Calculated properties

A Se dopant on an O site in o-HfO₂ (Pca2₁, orthorhombic) (at the 4a Wyckoff position with 3 Hf + 1 O neighbours, average distance 2.21 Å) was studied in DFT (r2SCAN), where its nearest-neighbor Se-O distance (charge state +4) equals 1.81 angstrom, its Se displacement from the ideal lattice site, charge state +4 equals 1.27 angstrom, its nearest-neighbor Se-O distance (charge state +2) equals 1.90 angstrom, its Se displacement from the ideal lattice site, charge state +2 equals 0.15 angstrom, its nearest-neighbor Se-Hf distance (charge state 0) equals 2.42 angstrom and its Se displacement from the ideal lattice site, charge state 0 equals 0.43 angstrom. A Se dopant on an O site in sapphire (Al₂O₃) was studied in hybrid DFT (HSE06) (remark: this charge state isn't settled), where its nearest-neighbor Se-O distance (charge state +6) equals 1.67 angstrom, its Se displacement from the ideal lattice site, charge state +6 equals 1.18 angstrom, its nearest-neighbor Se-O distance (charge state +5) equals 1.69 angstrom, its Se displacement from the ideal lattice site, charge state +5 equals 1.27 angstrom, its nearest-neighbor Se-O distance (charge state +4) equals 1.74 angstrom and its Se displacement from the ideal lattice site, charge state +4 equals 1.26 angstrom. A Se dopant on an O site in low quartz (SiO₂) was studied in DD-RSH-CAM, where its nearest-neighbor Se-O distance (charge state +2) equals 1.86 angstrom, its Se displacement from the ideal lattice site, charge state +2 equals 1.10 angstrom, its nearest-neighbor Se-Si distance (charge state +1) equals 2.28 angstrom, its Se displacement from the ideal lattice site, charge state +1 equals 0.75 angstrom, its nearest-neighbor Se-Si distance (charge state 0) equals 2.18 angstrom and its Se displacement from the ideal lattice site, charge state 0 equals 0.76 angstrom. A Se dopant on an O site in O1 Zn1 was studied in DD-RSH-CAM, where its nearest-neighbor Se-O distance (charge state +2) equals 1.86 angstrom, its Se displacement from the ideal lattice site, charge state +2 equals 0.50 angstrom, its nearest-neighbor Se-Zn distance (charge state 0) equals 2.31 angstrom and its Se displacement from the ideal lattice site, charge state 0 equals 0.07 angstrom.